## C14H20N2S2 in P21/c
r²SCAN+rVV10 shifted to the HSE06 gap results
long-wavelength index of refraction: 1.81
electronic dielectric constant: 3.28
refractive index at 589 nm: 1.89
Δn(λ → ∞): 0.195
double refraction for 589 nm light: 0.228
V_d: 11

## Ba2MgB6O12 in R-3
r²SCAN shifted to the HSE06 gap results
long-wavelength index of refraction: 1.67
electronic dielectric constant: 2.78
refractive index at 589 nm: 1.68
Δn(λ → ∞): 0.083
double refraction for 589 nm light: 0.086
V_d: 71

## C4H4IN3 in Cmce
r²SCAN+rVV10 shifted to the HSE06 gap results
long-wavelength index of refraction: 1.89
electronic dielectric constant: 3.59
refractive index at 589 nm: 1.95
Δn(λ → ∞): 0.102
double refraction for 589 nm light: 0.113
V_d: 19

## Cu2MgI4 in P-42m
r²SCAN+rVV10 shifted to the HSE06 gap results
long-wavelength index of refraction: 2.10
electronic dielectric constant: 4.42
refractive index at 589 nm: 2.18
Δn(λ → ∞): 0.024
double refraction for 589 nm light: 0.029
V_d: 19